DFT results

## amorphous In-Ga-Zn-O (In:Ga:Zn = 1:3:6), O atom (bonded to 1 In, 1 Ga and 2 Zn at 1.93 to 2.12 Å), defect-free, quenched sample 4
r2SCAN results
remark: such values missed their lab check; a learned potential made the glass
¹⁷O quadrupole coupling constant (C_Q): -1.71 MHz
EFG asymmetry parameter η: 0.38

## reaction [TiO(H2O)5]²⁺ + H4SiO4 ⇌ [Ti(H3SiO4)(OH)(H2O)4]²⁺ + H2O in aqueous solution, ligand, in any protonation state: silicate
r2SCAN-D4/SMD//B3LYP-D4 with 12 explicit outer waters results
remark: not checked against measurements, and ωB97M-V/SMD's mean absolute error on binding constants is 1.8 log units
log K at 25 °C: 3.4

## ordered Hf0.5Zr0.5O2 (Pc), Ti_Hf defect, polar orthorhombic phase, Hf and Zr in alternate (001) planes, charge 0
r2SCAN results
Zr Bader charge (mean of 2 atoms, 3.4 Å from defect centre): 2.67 e
Zr Bader charge (mean of 2 atoms, 3.5 Å from defect centre): 2.67 e
Q_O (Bader, single atom at r = 3.5 Å from the defect centre): -1.31 e
Q_Hf (Bader, single atom at r = 3.5 Å from the defect centre): 2.65 e
Q_Hf (Bader, single atom at r = 3.6 Å from the defect centre): 2.65 e
Q_Zr (Bader, single atom at r = 3.7 Å from the defect centre): 2.67 e

## Co-doped polar orthorhombic ZrO2 (Pca2₁) with Co on 6.25% of cation sites and charge-compensating vacancies on 3.12% of O sites, stress-free, one quasi-random Zr30Co2O62 cell, uniform polarization reversal with the polar and spacer layers swapping roles
r2SCAN+rVV10 results
remark: this method missed its lab check; real films switch at far lower fields
intrinsic switching field from the maximum slope of the energy path, forward: 9.2 MV/cm
intrinsic coercive field for backward switching, from the steepest slope of the energy path: 3.9 MV/cm

## cubic In2O3, Si_In-F_O complex, charge +2, on the In site with 6 O at 2.13 to 2.23 Å, atom: F with 3 In at 2.16 to 2.23 Å, 4 O at 2.64 to 2.79 Å and 1 Si at 2.80 Å, part of the defect
HSE06 ΔSCF on r2SCAN geometries results
remark: such values missed their lab check, which had only other elements
F 1s core-level binding energy shift relative to substitutional F on the O site in charge state +1: 0.06 eV

## amorphous In-Ga-Zn oxide (In:Ga:Zn = 1:1:2), Zn atom (bonded to 4 O; 3.60 Å from the defect) at an O vacancy holding two H (charge +2; as one H on metal and a hydroxyl; the missing O was bonded to 2 In and 2 Zn; nearest metals In at 2.0 Å, Zn at 2.5 Å, In at 2.8 Å, Zn at 3.1 Å and Zn at 3.5 Å)
HSE06 on r2SCAN geometries results
remark: such values missed their lab check; a learned potential made the glass
electric quadrupole interaction constant C_Q(⁶⁷Zn): 20.2 MHz

## adsorbed AlF on Mo(321)
rev-vdW-DF2 results
shortest Al–Mo bond length between adsorbate and surface: 2.65 angstrom
adsorbate Al–F bond length: 1.68 angstrom

## an isolated pair of neutral Y and Ta atoms, lowest electronic state found, relative to the separate atoms
scalar-relativistic CCSD(T) results
remark: not checked against measurements
E_int at R = 0.9 Å: 358.5 eV
E_int at R = 1 Å: 222.6 eV

## zincblende InAs, Co_In defect, with the pure elements as reservoirs
r2SCAN+rVV10 with HSE06 band edges results
remark: not checked against measurements
energy of defect formation with the Fermi level at the gap centre: 1.77 eV
lowest-formation-energy charge state at midgap: -1 e

## the gas-phase ligand exchange SiHCl3 + Al(C2H5)3 → SiHCl2CH2CH3 + Al(C2H5)2Cl
transition-state theory with Eckart tunneling on ωB97M-V//ωB97X-D3(BJ) results
remark: not checked against measurements
base-10 logarithm of the limiting high-pressure rate constant k_∞ in cm³ molecule⁻¹ s⁻¹ at 100 °C: -23.9
base-10 logarithm of the limiting high-pressure rate constant k_∞ in cm³ molecule⁻¹ s⁻¹ at 200 °C: -22.3
base-10 logarithm of the limiting high-pressure rate constant k_∞ in cm³ molecule⁻¹ s⁻¹ at 300 °C: -21.1
base-10 logarithm of the limiting high-pressure rate constant k_∞ in cm³ molecule⁻¹ s⁻¹ at 400 °C: -20.3

## β-Si3N4(0001) with 6.0 NH2 and 6.0 NH per nm², Cl atom (bonded to 3 F, and to N of the surface) of intact adsorbed ClF3, coverage 0.67 per nm²
PBEsol ΔSCF on r2SCAN+rVV10 geometries results
remark: not checked against measurements; at best metastable, as a reacted form is lower; less sure, as electrons probably drifted into a level that the hole pulls down
Cl 2p3/2 XPS peak shift in binding energy, referenced to Cl with 3 bonded F neighbours in ClF3 vapour: -5.68 eV

## initially clean w-ZnO(10-10) after exchanging 4.5 O per nm² for 2 F each, reaction O(surface) + F2(g) → 2 F(surface) + 1/2 O2(g), 1.34 nm² cell
HSE06//r2SCAN+rVV10 results
remark: not checked against measurements
mean ΔE_rxn from zero up to this coverage: -4.64 eV